Simulation summary

Ni2GaAl2 [No. 156], spin-orbit: if heavy by r²SCAN → phonon-limited resistivity at 300 K along the best direction in r2SCAN, with any correction for spin-orbit coupling 5.00 μΩ cm, ratio of the highest to the lowest resistivity by direction in r2SCAN, with any correction for spin-orbit coupling 1.31, phonon-limited resistivity at 77 K by Ziman's formula in r2SCAN, with any correction for spin-orbit coupling 0.54 μΩ cm, rise of the phonon-limited resistivity with temperature at 300 K in r2SCAN, with any correction for spin-orbit coupling 0.395 % per K, Drude lifetime of the electrons at 300 K in r2SCAN, with any correction for spin-orbit coupling 30.0 fs, plasma energy in r2SCAN, with any correction for spin-orbit coupling 5.48 eV